Calculated properties

crystal; space group; system; theory; remark; magnetic moment [Bohr magnetons per atom]
K2Co2P2O9; P-1; -; r2SCAN; -; 0.00
intermetallic Co2CuNi; Cmmm; -; PBE; -; 0.96
EuPbS2 (europium lead sulfide); R-3m; (0001) in-plane biaxial strain of -4.5%, no out-of-plane cell relaxation; PBE; -; 1.75
TiBiSc2O6; R32; on the lattice of TiYSc2O6; SCAN; -; 0.10
intermetallic CoAl; P6_3/mmc; opposite spins on successive (11-20) layers; PBEsol; -; 0.00
Cu2Co3Ni3; P4mm; -; LAK; -; 0.93
Cs2RbNi2F7 (cesium rubidium nickel fluoride); I4/mmm; -; PBE+U; -; 0.00
NaFe4BiO8; R3m; -; PBE; not the ground state; 1.00
TaCrC2 (tantalum chromium carbide); P4/mmm; -; optB86b-vdW; -; 0.51
trirutile CoSb2O6; -; -; PBE+U; -; 0.33
intermetallic WFe2Al; I4/mmm; -; optB86b-vdW; -; 0.00
Co2FeCd; Fm-3m; on the lattice of Co2FeAl; revPBE; -; 1.27